TaW4Ru (space group P-3m1); WC; cell volume per atom 15.8 Å³/atom
TiRu₂IrAl₂ (space group No. 65); DFT (r2SCAN); electron-phonon resistivity at 300 K 7.7 μΩ·cm
ZrIrCuIn (space group No. 216); PET-MAD-S 1.6 (machine-learned potential); lowest zone-center optical phonon frequency (negative if imaginary) 98.93 cm⁻¹
RbZnAs (space group No. 187); DFT (LDA); formation energy -0.42 eV/atom
NiAu₂CuSn₂ (space group No. 71), at 8 GPa; DFT (r2SCAN); lowest zone-center optical phonon frequency (negative if imaginary) 56.54 cm⁻¹
MgZnO₂ (space group No. 59), +1.5% biaxial strain parallel to (100); DFT (LDA); theoretical E_gap 2.65 eV [experimental value: Mg0.5Zn0.5O (alloy): band gap 4.5 eV (film)]
BaCaIn2Al2Te8 (space group P422), -3% biaxial strain in the (001) plane; DD-PBE0+SOC; theoretical E_gap 1.05 eV
TeS₂ (space group No. 166), +3.6% uniaxial deformation along [112̄0]; rev-vdW-DF2; cell volume per atom 25.2 Å³/atom